{"compound": "pair of neutral Te and Os atoms in vacuum", "system": "lowest-lying state found, measured from the free-atom dissociation limit", "method": "scalar-relativistic ωB97M-V", "remark": "not checked against measurements", "interatomic potential at 0.4 Å [eV]": 8516.1, "interatomic potential at 0.45 Å [eV]": 5911.9, "interatomic potential at 0.5 Å [eV]": 4243.8, "interatomic potential at 0.6 Å [eV]": 2346.2, "interatomic potential at 0.7 Å [eV]": 1349.5, "interatomic potential at 0.8 Å [eV]": 799.2}